r²SCAN+rVV10 run on film of hexagonal NbSe2(0001) on rhombohedral CuGaO2(01-12) (remark: this method failed a lab check: work of separation) finished: W_sep = 0.54 J m-2
r²SCAN+rVV10 run on film of cubic Laves phase YPt2(111) on orthorhombic Ag2SeO4(001) (remark: this method failed a lab check: work of separation) finished: W_sep = 4.54 J m-2